* tetragonal VH2 (I4/mmm): DFT (r2SCAN) formation energy per atom -0.28 eV/atom
* rhombohedral Sn2O3 (R-3), H interstitial: r2SCAN+rVV10 with HSE06 band edges (+/-) level relative to the valence band maximum 1.87 eV, (+/-) level's depth below the conduction band minimum 1.34 eV
* monoclinic Be2Ge2As3P (C2), (110) surface plane, terminated by half a plane of As over Be, from the bulk band edges: DFT (r2SCAN) E_vac − E_CBM 3.89 eV
* MgSe2O5 (Pbcn), N on O's site, site 4c at 0 0.43 0.25: r2SCAN with HSE06 band edges full width at half maximum of the emission band at 300 K for electron capture at charge 0 0.54 eV
* orthorhombic Sr3BiP (Pnma), (010) surface plane, terminated by half a plane of SrBi over Sr, from the bulk band edges: hybrid DFT (HSE06) E_vac − E_CBM 2.72 eV
* tetragonal BaTe3 (P-421m), I atom occupying a Te lattice site, Wyckoff site 4e at 0.2, 0.7, 0.5, growth conditions giving the lowest defect formation energy: r2SCAN+rVV10 with HSE06 band edges (remark: further charges may be stable) energy of formation for net charge +1 with the electron chemical potential at the VBM -0.01 eV, energy of formation for net charge 0 with the electron chemical potential at the VBM 1.04 eV
* tetragonal HfIn (P4/mmm), (101) surface plane, terminated by HfIn over HfIn: DFT (r2SCAN) average surface stress (f_xx + f_yy)/2 (positive in tension) 1.9 N/m
* beta-Si3N4, Ga atom occupying a Si lattice site: DD-RSH-CAM (remark: further charges may be stable) (0/-) level relative to the valence band maximum 1.46 eV, (0/-) level's depth below the conduction band minimum 5.46 eV
* Y2NiAs2 (P63/mmc), (10-14) surface, ending in As over Y: DFT (r2SCAN) electron work function 3.48 eV
* hexagonal RbMgF3, Sr atom occupying a Rb lattice site, Wyckoff site 2b, x = 0, y = 0, z = 0.25, growth conditions minimizing the defect formation energy: r2SCAN with HSE06 band edges (remark: further charges may be stable) ΔH_f (E_F = E_VBM + E_g/2) -2.04 eV
* rhombohedral Zr5CN4 (R-3m), (0001) surface plane, terminated by N over Zr, N and Zr: DFT (r2SCAN) electron work function 6.01 eV
* cubic MgCd3Te4 (P-43m), vacant Mg site: hybrid DFT (HSE06) (remark: further charges may be stable) (2+/0) level relative to the valence band maximum 0.42 eV, (2+/0) level's depth below the conduction band minimum 1.58 eV, (0/2-) level relative to the valence band maximum 0.71 eV, (0/2-) level's depth below the conduction band minimum 1.29 eV
* monoclinic HgWO4 (C2/c), (110) surface plane, terminated by half a plane of Hg over O, from the bulk band edges: DFT (r2SCAN) IP 7.33 eV
* Ge0.933Zn0.067Te (R3m), random solid solution: r2SCAN+rVV10 ΔE_mix 2.0 meV atom⁻¹, regular-solution interaction parameter 0.064 eV per shared site, density 6.10 g/cm3, relative volume of mixing ΔV_mix/V_Vegard -0.7 %
* L-SbOF (Pnma): r2SCAN+rVV10 shortest Sb–F bond length 1.97 Å, shortest Sb–O bond length 2.01 Å
* cubic Ca6Al7O16 (I-43d), Ca vacancy hopping, path: the easiest: r2SCAN on a learned potential's paths diffusion barrier 1.64 eV
* tetragonal YAgMgF6 (P42nm), self-trapped hole (STH): DFT (r2SCAN) self-trapping energy 1.68 eV, energy level above the valence band maximum 3.48 eV, structural distortion energy ΔE_dist 1.80 eV, migration barrier 0.66 eV
* polar orthorhombic ZrO2, H atom occupying an O lattice site, 4a (0.13, 0.43, 0.36), allowed μ_i giving the lowest defect ΔH_f: r2SCAN with HSE06 band edges (remark: further charges may be stable) ΔH_f (E_F = E_VBM + E_g/2) -0.77 eV
* rhombohedral BaNi2V2O8 (R-3), (0001) surface plane, terminated by half a plane of Ba over O: r2SCAN+U magnetic moment within the atomic spheres of the uppermost Ni atoms 1.67 μB
* tetragonal VW2Mo5 (I4/mmm), (100) surface plane, terminated by VW2Mo over 4 Mo and, on the other side, terminated by 4 Mo over VW2Mo: DFT (r2SCAN) mean surface energy γ 3.81 J/m2, mean direction-averaged surface stress (tensile positive) 3.2 N/m
* ZnTe (F-43m), interstitial Ta: r2SCAN+rVV10 with HSE06 band edges unpaired electron count at charge +2 3, unpaired electron count at charge +1 2, unpaired electron count at charge 0 1, unpaired electron count at charge -1 0.00
* orthorhombic La6Mg5Ga (Cmmm), (010) surface plane, terminated by Mg over Mg and 2 La: DFT (r2SCAN) electron work function 3.40 eV
* ZnIr2S4 (Fd-3m), (110) surface, ending in ZnIrS2 over S, from the bulk band edges: hybrid DFT (HSE06) IP 5.95 eV
* monoclinic MgZnSe2 (Cm), (11-3) surface plane, terminated by MgZnSe2 over MgZnSe2, from the bulk band edges: hybrid DFT (HSE06) IP 6.58 eV